ordered Cs$_{0.5}$Rb$_{0.5}$InI$_2$ (C2) by hybrid DFT (HSE06) → theoretical bandgap 2.9 eV
LaScIr (P4/nmm) by hybrid DFT (HSE06) → enthalpy of formation -0.8 eV per atom
YRhPtPd (Pmmm) by DFT-PBEsol → lowest Γ-point phonon frequency excluding acoustic modes (imaginary reported as negative) 113.1 1/cm, EPC constant λ 0.400, electronic mean free path at T = 300 K 4.827 nm
LuSi2NbO8 (I-4) by DFT-PBEsol → elastic constant C$_{13}$ 144.8 GPa, elastic constant C$_{33}$ 306.8 GPa, elastic constant C$_{44}$ 82.04 GPa, Poisson's ratio from the Hill-averaged bulk and shear moduli 0.307, isotropic aggregate V$_P$ 7.544 km/s, transverse wave speed c$_T$ in a polycrystalline solid 3.983 km/s
Sc$_3$InB$_4$ (Pmmm) by DFT (r2SCAN) → EPC constant λ 0.317, electronic mean free path at T = 300 K 8.718 nm
NbPtAl$_2$ (P4/mmm), +1.5% uniaxial deformation along [001], cell otherwise fixed by SevenNet-l3i5 (machine-learned potential) (remark: without LO-TO splitting) → highest optical phonon frequency at Γ 348 1/cm
SrPdO$_3$ (P6$_3$mc) by PBEsol+U → theoretical minimum direct band gap 1.568 eV
ordered NbAs$_{0.25}$P$_{0.75}$ (C2), (001) in-plane biaxial strain of +1.5% by hybrid DFT (HSE06) → electronic DOS in a window of about ±0.2 eV centered on the Fermi energy 0.085 states/eV per atom, energy difference ΔE with respect to the unstrained lattice 9.909 meV/atom, average of the two in-plane principal stresses (tension taken as positive) 6.380 GPa
bixbyite In$_2$O$_3$, (111) in-plane biaxial strain of +3% by r2SCAN+D3(BJ) → mean high-frequency relative permittivity 4.444, orientationally averaged refractive index in the long-wavelength limit 2.108; vs experiment: unstrained In2O3 (bixbyite, Ia-3): electronic permittivity = 4.6; unstrained In2O3 (cubic, Tl2O3 type, Ia-3): refractive index = 2.08 (at 589.3 nm)
SrMgIrGa (R3m) by r2SCAN-L → enthalpy of formation -0.4 eV per atom
Pb$_2$SnSSe$_2$ (I4mm) by B3LYP → theoretical bandgap 1.0 eV
Mg6RhIn2 (P-62m) by DFT-PBEsol → lowest Γ-point phonon frequency excluding acoustic modes (imaginary reported as negative) 52.15 1/cm, basal-plane ρ$_e$-ph at 300 K 13.41 micro-ohm cm, ρ$_c$ (phonon-limited, 300 K) 12.09 micro-ohm cm, EPC constant λ 0.292, electronic mean free path at T = 300 K 13.94 nm